Simulation summary

With PBEsol on r²SCAN geometries, we obtain for W migration by the vacancy mechanism in IrAl (Pm-3m) (on Ir's site, paired with a vacancy of Ir) (remark: the same calculation in r2SCAN missed its lab check; may not be converged with the cell's size; a structure wasn't relaxed in its final electronic state; an upper bound) an activation energy of diffusion at a fixed vacancy concentration of 5.10 eV.
With optB86b-vdW on r²SCAN geometries, we obtain for vacancy-mediated W diffusion in RhAl (Pm-3m) (on the Al sublattice, in a pair with one Al vacancy) (remark: the same calculation in r2SCAN missed its lab check) an activation energy of diffusion at a fixed vacancy concentration of 3.11 eV.
With DFT-r2SCAN, we obtain for Pd migration by the vacancy mechanism in MoSi2 (I4/mmm) (on Mo's site, paired with a vacancy of Mo) (remark: this method missed its lab check; may not be converged with the cell's size; an upper bound) an activation energy of diffusion at a fixed vacancy concentration of 5.97 eV.
With optB86b-vdW on r²SCAN geometries, we obtain for vacancy-mediated Mg diffusion in ZrC (Fm-3m) (on the Zr sublattice, in a pair with one Zr vacancy) (remark: the same calculation in r2SCAN missed its lab check; a lower path may be missing) an activation energy of diffusion at a fixed vacancy concentration of 3.69 eV.
Calculations on Mn migration by the vacancy mechanism in NbN (P-6m2) (on Nb's site, paired with a vacancy of Nb) with RPBE on r²SCAN geometries (remark: the same calculation in r2SCAN missed its lab check) yield an activation energy of diffusion at a fixed vacancy concentration of 2.31 eV.
Calculations on vacancy-mediated Pd diffusion in NbSi2 (P6222) (on the Nb sublattice, in a pair with one Nb vacancy) with PBEsol on r²SCAN geometries (remark: the same calculation in r2SCAN missed its lab check; an upper bound) yield an activation energy of diffusion at a fixed vacancy concentration of 4.60 eV.
Calculations on vacancy-mediated Os diffusion in TaC (Fm-3m) (on the C sublattice, in a pair with one C vacancy) with DFT-r2SCAN (remark: this method missed its lab check) yield an activation energy of diffusion at a fixed vacancy concentration of 2.59 eV.
With PBEsol on r²SCAN geometries, we obtain for vacancy-mediated Hf diffusion in NbB2 (P6/mmm) (on the Nb sublattice, in a pair with one Nb vacancy) (remark: the same calculation in r2SCAN missed its lab check) an activation energy of diffusion at a fixed vacancy concentration of 6.46 eV.
Calculations on vacancy-mediated Y diffusion in IrSi (Pnma) (Ir-substitutional, in a pair with V_Ir, axes chosen so that c > a > b) with optB86b-vdW on r²SCAN geometries (remark: the same calculation in r2SCAN missed its lab check; the whole cell distorts, so it may depend on the cell's size; an upper bound) yield an activation energy of diffusion at a fixed vacancy concentration of 1.70 eV.
With PBEsol on r²SCAN geometries, we obtain for vacancy-mediated Zr diffusion in Ta2AlC (P63/mmc) (begun from Zr on an Al site and an Al vacancy, lowest pair configuration with Zr relocated to an Ta site) (remark: the same calculation in r2SCAN missed its lab check) an activation energy of diffusion at a fixed vacancy concentration of 1.04 eV.
With optB86b-vdW on r²SCAN geometries, we obtain for vacancy-mediated Ni diffusion in HfC (Fm-3m) (on the C sublattice, in a pair with one C vacancy) (remark: the same calculation in r2SCAN missed its lab check) an activation energy of diffusion at a fixed vacancy concentration of 2.97 eV.
Calculations on vacancy-mediated Pd diffusion in Ni3Si (Pm-3m) (on the Ni sublattice, in a pair with one Ni vacancy) with PBEsol on r²SCAN geometries (remark: the same calculation in r2SCAN missed its lab check; an upper bound) yield an activation energy of diffusion at a fixed vacancy concentration of 1.04 eV.